compound & case & method & remark & atoms-in-molecules (AIM) charge on Al in the ground state [e] & final-state Bader charge of Al, including the core-hole charge [e] \\
\hline
Al$_{2}$O$_{3}$ (amorphous, bare surface) & surface Al atom (bonded to 3 O, and to Cl of the adsorbate; 0.2 Å below the adsorbate-free surface's top heavy atom) beside intact adsorbed HfCl4, coverage 0.90 per nm² & r2SCAN on r2SCAN+rVV10 geometries & one small patch, and a learned potential made the glass; at best metastable, as a reacted form is lower & 2.46 & 2.87 \\